Simulation summary

Formula & Space group & Theory & Interband part of Im ε(ω) at a photon energy of 3 eV & Interband part of Im ε(ω) at a photon energy of 5 eV \\
\hline
La3NiSn & P63/mmc & DFT-r2SCAN & 16 & 6.4 \\
Mg$_4$Pd$_2$Ag & R$\bar{3}$m, no. 166 & DFT-r2SCAN & 6.9 & 3.2 \\